crystal & system & theory & remark & result \\
\hline
bare Ru(0001) slab & reaction HfCl4 → HfCl3* + Cl* at a full inhibitor layer of CF3C2H4SH (bound by CF3C2H4SH → C3H4SF3* + ½ H2; 5.7 per nm²), less one molecule per cell,, 1.57 nm² supercell & optB88-vdW//r2SCAN+rVV10 & not checked against measurements; the inhibitors move aside, over an unknown barrier; the reference layer relaxed to a lower form; the top may be a constrained point on the way into the layer & TS energy relative to separated reactants 0.61 eV; TS energy on the inhibited surface relative to that on the uninhibited surface, each at its best site 2.85 eV \\
bare Cu(111) slab & reaction HfCp(NMe2)3 → C11H22HfN3* + H* (by C-H scission; HfCp(NMe2)3 = (cyclopentadienyl)tris(dimethylamido)hafnium) at a full inhibitor layer of octylphosphonic acid (bound by OctPO3H2 → PC8H18O3* + ½ H2; 5.4 per nm²), 1.48 nm² supercell & optB88-vdW//r2SCAN+rVV10 & not checked against measurements; a surface atom is drawn up, over an unknown barrier; from a constrained structure, not a true saddle; its electronic state is in doubt & TS energy relative to separated reactants 3.57 eV; E_TS − E_IS, with the adsorbed state as initial state (IS) 4.35 eV; TS energy on the inhibited surface relative to that on the uninhibited surface, each at its best site 4.11 eV \\